[RPBE] migration of Al along a Σ3 [1-10](112) symmetric tilt grain boundary in fcc-Ir (remark: the same calculation in r2SCAN missed its lab check): energy of the substitutional Al above the most stable state of Al there = 0.00 eV, energy of the pair of substitutional Al and a vacancy on Ir sites above the most stable state of Al there = 1.34 eV, energy of the Al interstitial or interstitialcy above the most stable state of Al there = 2.15 eV
[RPBE-D3//r2SCAN+rVV10] Cl2 adsorbed on Ge(100)-(2×1), with one OH and one H on each dimer, and every OH on the same side of the row, coverage 0.78 per nm², intact (remark: not checked against measurements; at best metastable, as a reacted form is lower in r2SCAN+rVV10): adsorption energy (negative if bound) = -0.40 eV
[r2SCAN+rVV10] perovskite CaTiO3 with 1 Ga and 1 Ta both substituting for Ti per 8 formula units, zero-stress geometry in P1, lowest-energy atomic arrangement found, axes chosen so that apc ≤ bpc ≤ cpc (remark: not checked against measurements; includes local shifts around the defects): mean polar displacement of Ti along a = 0.017 Å, mean polar displacement of Ti along b = 0.007 Å, mean polar displacement of Ti along c = 0.025 Å
[PBEsol on HSE06 geometries] θ-Al2O3 (C2/m), Hf on Al's site next to Hf on Al's site, charge +1, spin 1/2, on the Al site with 6 O at a mean 1.93 Å and the Al site with 6 O at a mean 1.93 Å, about Cs symmetry, nucleus: Al with 4 O at 1.74 to 1.75 Å, 3.31 Å from the atom with the most spin: quadrupole coupling eQVzz/h of ²⁷Al = 3.46 MHz, net spin on the atom (in its Voronoi cell) = 0.004 electrons